compound; system; method; remark; C–H bond length [Å]; length of the C–C bond [Å]
amorphous SiO₂ after drying, with 1.4 free OH/nm² and exposed, strained Si centers; "C atom (bonded to 3 H and C; 1.8 Å below the adsorbate-free surface's top heavy atom) of intact adsorbed Hf(MeCp)2Me(OMe), surface coverage 0.69 nm⁻²"; r2SCAN+rVV10; "one small patch, and a learned potential made the glass; the surface is metastable, as it has a lower form"; 1.09; 1.49